Simulation summary

Within HSEsol, GdNaSe$_{2}$ (R-3m, rhombohedral) is found to have a total magnetic moment per atom of 1.75 μ_B/atom.
Within r²SCAN-L, B$_{4}$OsPu (Cmmm, orthorhombic) (remark: not the ground state) is found to have a total magnetic moment per atom of 0.76 μ_B/atom.
A film with its surfaces parallel to the (110) planes of BiMnO$_{4}$ (~8 Å thick, indexed on the ordered crystal's axes, outermost O replaced by S) was studied in GGA-PBEsol, where its total magnetic moment per atom equals 0.33 μ_B/atom.
Within r2SCAN meta-GGA, the (100) surface of CoIr$_{3}$ (Imm2, orthorhombic) (5.4 Å thin film) is found to have a total magnetic moment per atom of 0.96 μ_B/atom.
Within GGA-PBEsol, the (100) surface of MnScSi (P4/nmm, tetragonal) (3.7 Å thin film) is found to have a total magnetic moment per atom of 0.59 μ_B/atom.
The (0001) surface of TaCo3 (P63/mmc) (8.2 Å film) was studied in r2SCAN meta-GGA, where its total magnetic moment per atom equals 0.61 μ_B/atom.
The (100) surface of Fe4Pt3Pd2 (C2/m) (8.0 Å film) was studied in vdW-DF-cx, where its total magnetic moment per atom equals 1.60 μ_B/atom.
The (101) surface of Ni4Cu5 (I4/mmm) (9.5 Å film) was studied in HSE06 hybrid DFT (remark: doubtful: the cells may be in different spin or electronic states, so their differences needn't come from the stated change), where its total magnetic moment per atom equals 0.37 μ_B/atom.
Within r2SCAN meta-GGA, NiPd$_{4}$PtTl$_{2}$ (Cmmm, orthorhombic) is found to have a total magnetic moment per atom of 0.15 μ_B/atom.
Within DFT-LDA, Ba$_{3}$O$_{9}$ScTi$_{2}$ (P-3m1, trigonal) is found to have a total magnetic moment per atom of 0.00 μ_B/atom.
The (100) surface of FeHf$_{4}$ (I4/m, tetragonal) (3.8 Å thin film) was studied in DFT-LDA, where its total magnetic moment per atom equals 0.33 μ_B/atom.
Within DFT-LDA, a film with its surfaces parallel to the (100) planes of manganese aluminum (MnAl) (~8 Å thick, indexed on the ordered crystal's axes, outermost Al replaced by Ga) is found to have a total magnetic moment per atom of 1.18 μ_B/atom.
The (100) surface of CoNi$_{2}$Zn (I4/mmm, tetragonal) (3.5 Å thin film) was studied in HSE12 (remark: doubtful: the cells may be in different spin or electronic states, so their differences needn't come from the stated change), where its total magnetic moment per atom equals 0.94 μ_B/atom.
Within r2SCAN meta-GGA, In$_{2}$LaNi$_{9}$ (P4/mbm, tetragonal) is found to have a total magnetic moment per atom of 0.27 μ_B/atom.
The (010) surface of ClGdO$_{3}$Se (Pnma, orthorhombic) (3.5 Å thin film) was studied in HSE06 hybrid DFT, where its total magnetic moment per atom equals 1.17 μ_B/atom.
Within GGA-PBEsol, the (100) surface of HfCrN (P4/nmm) (7.7 Å film) (remark: doubtful) is found to have a total magnetic moment per atom of 0.23 μ_B/atom.